[HISS] Pb2Sn2SeTe3 (C2/m), (010) surface, 8.9 Å film: theoretical E_gap = 1.15 eV
[HSE06 hybrid DFT] double perovskite Ca2AlTaO6, (010) surface, 8.1-Å-thick slab: theoretical E_gap = 4.73 eV
[HSE12] SrGaSiH (P3m1), (11-20) surface, 8.3 Å film: ionization energy = 4.33 eV
[MS0] GeI2 (P63mc), sheet, 4 layers: ionization energy = 5.92 eV
[MGGAC] Sc3SeS2 (Immm): density of states within about 0.2 eV of the Fermi energy = 0.520 states/eV per atom
[LAK] InAl2P2Sb (I-4m2): CBM effective mass = 0.40 m_0
[SevenNet-0 (machine-learned potential)] CsHg2GaSe4 (I222) (remark: without LO-TO splitting): top zone-centre optical mode = 229 cm⁻¹
[SevenNet-l3i5 (machine-learned potential)] BaLaO (P4/nmm), point defect Gd(La), 1 out of 8: substitution energy E_sub = 0.03 eV
[MACE-MPA-0 (machine-learned potential)] GaAl4N2P3 (Cm): volume per atom = 16.6 Å^3/atom
[r2SCAN meta-GGA] Nb2MoZn (P4/mmm), (110) surface, 4.6 Å film: surface energy per unit area = 2.25 J m⁻²
[r2SCAN+D3(BJ)] InGa5PSb5 (P3m1), point defect Zn(Ga) (site 1 of 5), 1 out of 20 (remark: doubtful: it includes the strain energy of another functional's geometry): substitution energy E_sub = 0.34 eV
[r2SCAN+D3(BJ)] CaIn2Ir4Ge4 (I-42m), (100) surface, 10.3-Å-thick slab: density of states within about 0.2 eV of the Fermi energy = 0.426 states/eV per atom
[r2SCAN meta-GGA] TiNb5Mo6 (Immm): a-axis lattice constant = 4.536 Å, unit-cell parameter b = 6.419 Å, cell length c = 13.61 Å
[r2SCAN+SOC] Ni2Cu3Al3 (P-62m): density of states within about 0.4 eV of the Fermi energy = 0.292 states/eV per atom
[GGA-PBEsol] Hf2B3 (Cmcm): min. optical phonon freq. at Γ (imag. as negative) = 125.9 cm⁻¹
[GGA-PBEsol] Lu2BiO2, film, in (101) orientation,, ~7 Å thick, indexed on the ordered crystal's axes, outermost Lu replaced by Sc: average nearest-neighbour interatomic distance = 2.258 Å, thickness t measured between outermost atomic centres = 5.626 Å, nearest-neighbor distance between a substituted site and the rest of the film = 1.934 Å